Simulation summary

DFT (r2SCAN) gives trigonal LaBi2O6 [#162] a bulk modulus of 110 GPa.
DFT (r2SCAN) predicts that RbLiF3 [P21/c] has a field gradient Vzz (Rb) of -3.80 ×10²¹ V/m², a field gradient's asymmetry (Rb) of 0.51, a quadrupole coupling size (Rb) of 12.3 MHz, a highest NQR line (Rb) of 6.39 MHz, a field gradient Vzz (Li) of -0.097 ×10²¹ V/m² and a field gradient's asymmetry (Li) of 0.70.
r2SCAN+rVV10 predicts that triclinic C15H11ClN4 [#2] has an electrons per atom (filled shells, C 2p) of 2.7, a band centre from the valence band top (filled shells, C 2p) of -5.35 eV, an electrons per atom (filled shells, H 1s) of 0.7, a band centre from the valence band top (filled shells, H 1s) of -6.42 eV, an electrons per atom (filled shells, N 2p) of 3.3 and a band centre from the valence band top (filled shells, N 2p) of -4.78 eV.
hybrid DFT (HSE06) predicts that Ba5Mn3O12F [P63/m] has a sizes of the largest moments within atomic spheres (Mn) of 1.56 μB.